Computed values

When the reaction Si-O + CH3OH → Si-OCH3 + H-O of one molecule with one Si-O bond in amorphous SiOC (9 at.% C, no H, modeled as Si42C10O64) (for one 1.67 Å Si–O bond chosen for its low-energy transition state, attacked Si coordinated by 4 O, leaving O by 2 Si, Si–O–Si angle 133°) is calculated with r2SCAN+rVV10 (remark: the glass is a bond-switching model), the zero-point correction to the transition-state energy (relative to the free gas and the empty glass) is -0.03 eV and the zero-point correction to the reaction energy (from the free gas and the empty glass) is 0.07 eV.